Calculated properties

r2SCAN on r2SCAN+rVV10 geometries predicts that a surface Al atom (bonded to 3 O, and to O of the adsorbate; 0.4 Å above the adsorbate-free surface's top heavy atom) beside reacted HCOOH (split into CHO2 (on Al) and H (on O)) on bare α-Al2O3(0001) (coverage 0.73 per nm²) (remark: other products may be lower) has a ground-state QTAIM charge of Al of 2.49 e and a Bader charge of Al with the core hole (hole charge included) of 2.99 e.